Calculated properties

We ran transition-state theory on RPBE//r2SCAN+rVV10 on the reaction BCl3(g) → BCl2* + Cl* (dissociative adsorption; BCl2 goes to the Si rest atom and Cl to the Si adatom) at an adatom and the nearest rest atom (bare Si and bare Si) on clean Si(111)-2×2 with adatoms (1.54 nm² cell) (remark: r2SCAN+rVV10 missed its lab check on barriers) and found that its log10(k/s⁻¹) from the adsorbed state at 400 °C is 11.3, its log10(k/s⁻¹) from the adsorbed state at 600 °C is 11.6, its log10(k/s⁻¹) from the adsorbed state at 800 °C is 11.8 and its log10(k/s⁻¹) from the adsorbed state at 1000 °C is 11.9. When an isolated pair of neutral Rh and Os atoms (lowest electronic state found, relative to the separate atoms) is calculated with scalar-relativistic LDA (remark: not checked against measurements), the interaction energy ΔE$_{int}$ at 0.4 Å is 7694.4 eV, the interaction energy ΔE$_{int}$ at 0.45 Å is 5325.5 eV, the interaction energy ΔE$_{int}$ at 0.5 Å is 3766.7 eV, the interaction energy ΔE$_{int}$ at 0.6 Å is 2032.5 eV, the interaction energy ΔE$_{int}$ at 0.7 Å is 1161.5 eV and the interaction energy ΔE$_{int}$ at 0.8 Å is 673.0 eV. We ran optB88-vdW//rev-vdW-DF2 on the MoOCl$_3$* + B* → MoOCl$_2$* + BCl* step on the (110) surface of Mo (remark: the same calculation in rev-vdW-DF2 missed its lab check; only an estimate, as no saddle converged) and found that its ΔE‡ from the separately adsorbed reactants is 1.14 eV. We ran binary-encounter-Bethe (BEB) theory on Hartree-Fock orbitals with an ωB97M-V threshold on gaseous InCl(NH2)2 (name: diamidochloroindium) (remark: not checked against measurements) and found that its total electron-impact ionization cross section Q$_{ion}$(70 eV) is 11.9 Å², its total electron-impact ionization cross section Q$_{ion}$(100 eV) is 11.7 Å², its total electron-impact ionization cross section Q$_{ion}$(200 eV) is 9.57 Å², its total electron-impact ionization cross section Q$_{ion}$(500 eV) is 5.81 Å² and its total electron-impact ionization cross section Q$_{ion}$(1000 eV) is 3.59 Å². When the dissociation of an isolated CrOBr$_2$ molecule into CrBr$_2$ and O⁻ upon capture of a free electron is calculated with PBE0-D3(BJ)//ωB97X-D3(BJ) (remark: not checked against measurements), the 0 K thermochemical threshold energy is 3.05 eV. We ran HSE06 ΔSCF on r2SCAN geometries on $\mathrm{Vac_{O}}$–$\mathrm{Ti_{Hf}}$ in monoclinic HfO$_2$ (P2$_1$/c) (charge +2, on the O site with 3 Hf at 2.04 to 2.14 Å, atom: Ti with 6 O at 1.90 to 2.24 Å, part of the defect) (remark: such values missed their lab check, which had only other elements) and found that its Ti 2p XPS chemical shift vs. Ti on the Hf site (q = 0) is 0.41 eV. When a surface Ru atom (bonded to O and 9 Ru, and to W of the adsorbate; 1.2 Å below the adsorbate-free surface's top heavy atom) beside reacted WOCl4 (split into Cl3OW (on O and Ru) and Cl (on Ru)) on Ru(0001)-(2×2) with 0.25 ML of O in hcp sites (surface coverage 0.99 nm⁻²) is calculated with RPBE ΔSCF on r2SCAN+rVV10 geometries (remark: its lab check passed, but had no case like this; other products may be lower), the Ru 3d5/2 XPS peak position on a Fermi-referenced binding-energy scale calibrated with one measured line is 280.09 eV and the ΔBE(Ru 3d5/2) vs. the substrate peak is 0.09 eV. We ran r2SCAN+rVV10 on a full inhibitor layer of trimethoxy(propyl)silane (bound by Si(nPr)(OMe)3 → SiC6H15O3* + ½ H2) on bare copper(111) (1.48 nm² slab cell, inhibitor loading 2.0 molecules/nm²) (remark: the full layer is bonded otherwise than a lone molecule; the full layer is unfavourable at 200 °C and 100 Pa; this layer may not form) and found that its largest opening diameter after removal of the most weakly bound molecule is 4.8 Å, its van der Waals surface coverage is 0.94, its diameter of the largest gap in the layer is 1.5 Å and its mean height of the topmost atoms of the molecules above the surface is 6.2 Å. When randomly located scandium vacancy defects (V_Sc) in cubic ScAl$_3$ (Pm-3m) (12% of Sc sites, equivalent to 2.9 per 100 total lattice sites, no thermal vibrations, isotropic average) is calculated with r2SCAN + Kubo-Greenwood on PBEsol geometries (remark: not checked against measurements), the residual electrical resistivity is 32.8 micro-ohm cm and the residual resistivity per unit defect concentration is 11 μΩ cm per % of sites. When the aqueous [TeO(HO$_2$)$_3$(OH)$_2$]⁻ ion (octahedral, singlet, ligand bound by 3 O, protonated at O ×3; ligand, in any protonation state: peroxide) is calculated with ωB97M-V/SMD//B3LYP-D4 with no outer waters, the IAO charge on Te is 2.68 e, the average HO$_2$ ligand charge (IAO) is -0.54 e, the mean q$_{IAO}$ per OH ligand is -0.49 e, the IAO charge q(O) of the oxo group is -1.09 e and the most positive IAO partial charge among the hydrogen atoms is 0.423 e. When gaseous ZrH(NMe2)3 is calculated with PBE0-D3(BJ), the Zr-L bond length (L bound through H) is 1.895 Å, the Zr-L bond length (L bound through N) is 2.027 Å, the IAO charge on the central Zr is 1.26 e and the q$_{Bader}$(Zr), central atom is 2.29 e. We ran DFT-HSE06 on $\mathrm{H_{i}}$–$\mathrm{Vac_{Si}}$ in 4H-SiC (4H polytype, charge -2, spin 1/2, on the quasi-cubic site of Si, about C1 symmetry, nucleus: Si with 4 C at 1.84 to 1.90 Å, 1.84 Å from the atom with the most spin) (remark: the isotropic part lacks core polarization) and found that its isotropic hyperfine constant a(²⁹Si) is 31.2 MHz and its anisotropic part b of the silicon-29 hyperfine interaction (where A∥ = a + 2b) is 1.23 MHz. When $\mathrm{C_{O}}$–$\mathrm{B_{Si}}$ in α-quartz SiO$_2$ (P3$_2$21) (charge 0, spin 1/2, about C1 symmetry, nucleus: O with 2 Si at 1.61 to 1.63 Å, 2.93 Å from the atom with the most spin) is calculated with DFT-HSE06, the site-projected net spin of p character (PAW sphere) is 0.007 electrons. When halite-structured Al$_{0.75}$Sc$_{0.25}$N with a cation-site Mg occupancy of 6.25% and compensating nitrogen vacancies making up 2.08% of the N sublattice (fully relaxed, single Al$_{33}$Sc$_{12}$Mg$_3$N$_{47}$ SQS) is calculated with HSE06 on r2SCAN+rVV10 geometries (remark: not checked against measurements), the VBM position with the wurtzite VBM as zero, anion-aligned is 0.78 eV and the E$_{CBM}$ − E$_{CBM}$(wurtzite), aligned at the anions is 0.24 eV. When a free-standing Hf$_{0.5}$Zr$_{0.5}$O$_2$ slab (parent phase: polar orthorhombic Pca21, orientation: (101), cation layers: 8) (polarized along c, alternating planes of hafnium and zirconium, F⁻ attached to the positive face and fluorine substituted for oxygen on the negative face, 2 of each per 37 Å²) is calculated with r2SCAN on r2SCAN+rVV10 geometries (remark: not checked against measurements; includes the effect of the field from its faces' net charge; it may have no barrier to the lower form; only metastable), the surface excess energy per unit area, averaged over the top and bottom surfaces and referenced to the crystal and free HF and H$_2$O at 0 K is 0.717 J m-2, the energy above the monoclinic bulk (space group P21/c), with HF and H$_2$O referenced to the free molecules at 0 K is 260.6 meV per cation and the formation energy per surface charge pair from the bare film and HF, with H$_2$O as byproduct (negative values are favorable) is -2.834 eV. We ran ωB97M-V//PBE0-D3(BJ) on the gas-phase reaction NbF4(NHtBu) → NbF4 + NHtBu (remark: not checked against measurements) and found that its bond dissociation enthalpy at 298 K is 318.0 kJ/mol, its reaction Gibbs free energy at 298 K and 1 bar is 260 kJ/mol, its reaction Gibbs free energy at 500 K and 1 bar is 219 kJ/mol and its reaction Gibbs free energy at 700 K and 1 bar is 177 kJ/mol. We ran r2SCAN ΔSCF on r2SCAN+rVV10 geometries on an O atom (bonded to C; accepting 2 H bonds from O) of intact adsorbed CF3COOH on hydroxylated (0001) surface of α-Al$_2$O$_3$ with a bridging OH density of 15.3 nm⁻² (surface coverage 0.73 nm⁻²) (remark: its lab check passed, but had no case like this; partly dissociated, with a bond stretched by over 18%) and found that its BE(O 1s) relative to E$_{vac}$ of the surface prior to adsorption (single-line experimental calibration) is 536.70 eV, its ΔBE(O 1s) vs. the substrate peak is 2.46 eV, its initial-state contribution to the O 1s core-level shift relative to the substrate peak is 1.71 eV and its O 1s final-state shift vs. the substrate line is 0.75 eV. When W on Ga's site in wurtzite GaN (P63mc) (in its lowest form at each charge) is calculated with DFT-r2SCAN (remark: not checked against measurements), the relaxation volume ΔV$_{rel}$ of the +1 charge state, Fermi energy at the valence band edge is 5.6 Å³, the trace of the relaxation volume tensor for q = +1, E$_F$ at the CBM is 11.3 Å³, the gradient of formation energy against tensile biaxial strain, (001) plane, charge +1, p-type limit (E$_F$ at VBM) is -165 meV/% and the first derivative of the defect formation energy with respect to tensile strain, [100] uniaxial stress, q = +1, Fermi level pinned at the top of the valence band is -56 meV/%. When a single Bi adatom on Ag(111) is calculated with r2SCAN+rVV10, the shortest distance to an Ag atom at the transition state of the lowest-barrier hop is 2.74 Å, the transition-state height above the clean surface's topmost atom, for the lowest-barrier hop is 2.15 Å, the Bader charge at the transition state for the most favourable hop is 0.09 e and the absolute Hirshfeld spin moment of the adatom at the saddle point of the easiest hop is 0.00 Bohr magnetons. When gaseous Bi(vinyl) (name: vinylbismuth) is calculated with r2SCAN-D4//ωB97X-D3(BJ) (remark: the singlet is spin-contaminated, so the true gap is probably about twice this), the ΔE$_{elec}$(singlet − triplet) is 0.29 eV. When Mo(N(CH3)2)4 adsorbed on Si-terminated tetragonal MoSi2(112) precovered with 6.1 Cl per nm² (slab cell with a surface area of 1.65 nm²) is calculated with optB88-vdW//rev-vdW-DF2 (remark: the same calculation in rev-vdW-DF2 missed its lab check on clean surfaces; the surface itself rearranges; includes a transfer of charge that depends on the cell, and is probably overstated; the search may have missed a lower arrangement of the layer; may include a further rebuilding of the surface), the adsorption energy (negative values indicate binding) is -2.10 eV. We ran r2SCAN + Boltzmann transport with a constant mean free path on monoclinic RuSc$_2$Si$_2$ (C2/m) (r2SCAN-relaxed structure, b < c < a) (remark: this method missed its lab check; a component's sign depends on the scattering that is assumed; the bands' parts of the mean Hall coefficient nearly cancel, so unequal scattering could change even its sign; so anisotropic that a polycrystal's value can lie far from the mean) and found that its orientationally averaged weak-field ordinary Hall coefficient at 295 K is 1.65 ×10⁻¹⁰ m³/C. When the first transition state in the aqueous cleavage of the Sn-N bond of Sn(OH)3-NHSn(OH)3 (a cluster model of the oxidised surface of a nitride of Sn) by HF2⁻ (3 further explicit waters, etchant at 1 mol/L, a path on which the metal first binds the new group; at this point: Sn-F forms and H transfer) is calculated with ωB97M-V/SMD//B3LYP-D4, the Wiberg bond index of the Sn–N bond to the leaving group is 0.45, the IAO partial charge of the central Sn is 1.93 e, the q$_{IAO}$(leaving N) is -0.95 e and the Wiberg bond index of the forming Sn–F bond is 0.18. When aluminum–silicon co-doped tetragonal ZrO$_2$ (P42/nmc), on 6.25% and 3.12% of cation sites respectively, with 1.56% of O sites vacant as compensation (fully relaxed, single Zr$_{29}$Al$_2$SiO$_{63}$ SQS) is calculated with r2SCAN+rVV10 (remark: the tetragonal cell is distorted, and is tetragonal only on average), the mean Al charge state from Bader partitioning, positive for electron loss is 2.58 e, the mean Zr charge state from Bader partitioning, positive for electron loss is 2.70 e, the mean Si charge state from Bader partitioning, positive for electron loss is 3.31 e and the mean O charge state from Bader partitioning, positive for electron loss is -1.38 e.